DFT results

orthorhombic Ga5In2As6Sb (space group Imm2), neutral missing As atom (site 6 of 6), 28-atom cell by HSE => calculated gap between the highest occupied and lowest unoccupied levels 0.000 eV
SrH2O2 (space group Pnma), K substituting for Sr, 1 in 8 by rSCAN (remark: doubtful: it includes the strain energy of another functional's geometry) => substitution energy 5.52 eV